Calculated properties

r²SCAN+rVV10 predicts that a nanosheet of monoclinic VSn2SSe5 (Cm, No. 8) (2 layers) (remark: doubtful) has a work function of 5.88 eV.
PBE+D3(BJ) predicts that a neutral Ca vacancy in CaSO4 (Pmn21) (24-atom cell) has a net spin moment of the cell of 2 μB and a largest spin moment on one atom of 0.291 μB.
DFT-PBEsol predicts that AlIn2B3N6 (P31m) has a volume of 9.6 Å³/atom.
AM05 gives cubic Zn3CdO4 (P-43m, No. 215) an energy of formation of -1.40 eV/atom.